Simulation summary

As-for-Si substitution at plane 4, site 3 (4-fold coordinated by Si) in wide sample 1 of the a-Ti0.50Si0.50-on-Si contact by r2SCAN (VASP, relaxed) -> segregation energy E_seg from the bulk -0.347 eV, change in electron Schottky barrier height -0.219 eV, added volume ΔV from the dopant -0.767 Å^3
Se for Si in the film (site 1, with 4 Ti and 3 Si as neighbours) at a contact of amorphous Ti0.50Si0.50 on Si, wide sample 1 by HSE06 + spin-orbit coupling -> segregation energy E_seg from the bulk -1.67 eV, change in electron Schottky barrier height -0.0443 eV
substitutional Ga on Si site 1 (4 Ti and 3 Si neighbors) in layer 1 of the a-Ti0.50Si0.50/Si interface (sample 3) by PET-MAD (a learned potential, unrelaxed) -> segregation energy E_seg from the bulk -0.324 eV
B for Ge in plane 3 (site 3, with 2 Ge and 2 Si as neighbours) at a contact of amorphous Ti0.50(Si,Ge)0.50 on Si0.5Ge0.5, sample 3 by r2SCAN (VASP, relaxed) -> segregation energy E_seg from the bulk -0.104 eV, change in electron Schottky barrier height 0.426 eV, added volume ΔV from the dopant -16.3 Å^3
In for Si in plane 2 (site 3, with 1 Mo and 4 Si as neighbours) at a contact of amorphous Mo0.33Si0.67 on Si, sample 1 by r2SCAN (VASP, relaxed, spin orbit: False) -> segregation energy E_seg from the bulk -1.72 eV, change in electron Schottky barrier height 0.117 eV, added volume ΔV from the dopant 12.6 Å^3
substitutional Ga on Si site 1 (2 Ge and 2 Si neighbors) in layer 2 of the a-Ti0.50(Si,Ge)0.50/Si0.5Ge0.5 interface (sample 9) by PET-MAD (a learned potential, unrelaxed) -> segregation energy E_seg from the bulk -0.213 eV
As-for-Si substitution in layer 4 of wide a-Ti0.50(Si,Ge)0.50/Si0.5Ge0.5 interface sample 3 (site 3, NN: 2 Ge + 2 Si) by r2SCAN (VASP, relaxed) -> segregation energy E_seg from the bulk -0.801 eV, change in electron Schottky barrier height -0.286 eV, added volume ΔV from the dopant 3.24 Å^3
boron impurity occupying silicon site 1 in plane 3, surrounded by 4 Si, at an amorphous Ti0.50Si0.50 contact on silicon (sample 19) by r2SCAN (our DFT code, unrelaxed) -> segregation energy E_seg from the bulk -0.575 eV, change in electron Schottky barrier height 0.456 eV
P_Ge substitutional defect with 1 Ti, 1 Ge and 3 Si nearest neighbors at site 4 in plane 3 of Si0.5Ge0.5/a-Ti0.33(Si,Ge)0.67 interface sample 4 by r2SCAN (VASP, relaxed) -> segregation energy E_seg from the bulk -0.295 eV, change in electron Schottky barrier height -0.353 eV, added volume ΔV from the dopant -0.989 Å^3
S-for-Si substitution at plane 4, site 6 (4-fold coordinated by Si) in wide sample 8 of the a-Ti0.50Si0.50-on-Si contact by HSE06 + spin-orbit coupling -> segregation energy E_seg from the bulk -1.63 eV, change in electron Schottky barrier height -0.460 eV
substitutional In on Si site 3 (2 Ti and 3 Si neighbors) in layer 1 of the a-Ti0.50Si0.50/Si interface (sample 10) by r2SCAN (VASP, relaxed) -> segregation energy E_seg from the bulk -1.26 eV, change in electron Schottky barrier height 0.120 eV, added volume ΔV from the dopant 10.2 Å^3
Sn in a void on the film side of the a-Ti0.50Si0.50/Si interface (sample 4, site 2, coordinated by 1 Ti and 6 Si) by HSE06 + spin-orbit coupling -> segregation energy E_seg from the bulk 0.134 eV, change in electron Schottky barrier height 0.249 eV